KHAs<sub>2</sub>O<sub>6</sub> (P1, triclinic)
functional: HSE06
net magnetic moment μ: 0.00 μB/atom

KCdTl (Pnma, orthorhombic)
functional: r²SCAN
net magnetic moment μ: 0.00 μB/atom

bcc arsenic
functional: PBE
net magnetic moment μ: 0.00 μB/atom

NaWF<sub>7</sub> (R3m, rhombohedral)
functional: PBE
net magnetic moment μ: 0.00 μB/atom